r²SCAN run on YPdC2 [Amm2, no. 38], treated as non-magnetic finished: shear modulus = 68 GPa, Young's modulus = 176 GPa
r2SCAN linear response run on KCuMnS2 [I-4m2, no. 119] finished: magnon bandwidth by linear response = 66 meV, Curie-Weiss temperature by linear response = -570 K, magnon speed by linear response = 27.0 km/s
HSE06 run on MgSnN2 (magnesium tin nitride) [Pmc21, no. 26] finished: volume = 13.8 Å³/atom
r²SCAN run on Cs2KYF6 [P21/c, no. 14] finished: density = 4.02 g/cm³, cohesive energy = 4.76 eV/atom
r2SCAN+rVV10 run on CsAg3Te2 [C2/m, no. 12] finished: density = 6.70 g/cm³, energy above competing phases = -22 meV/atom, cohesive energy = 3.03 eV/atom
r2SCAN+rVV10 run on NaAuS [Cmcm, no. 63] finished: net moment = 0.00 μB/atom
r²SCAN run on ScAuIn [P-62m, no. 189] finished: bulk modulus = 104 GPa
r2SCAN+U+rVV10 run on Mn3Si2O5(OH)4 [P31m] finished: density = 3.27 g/cm³, energy above competing phases = 26 meV/atom
r²SCAN run on RbCa2Tl [Fm-3m, no. 225] finished: volume = 34.4 Å³/atom
r2SCAN+rVV10 run on CaZrF6 (calcium zirconium hexafluoride) [P21/m, no. 11] finished: net moment = 0.00 μB/atom
r2SCAN+rVV10 run on TlLaO2 [R-3m, no. 166] finished: density = 8.21 g/cm³
HSE06 run on VI2 (vanadium(II) iodide) [Fd-3m, no. 227] finished: calculated band gap = 3.54 eV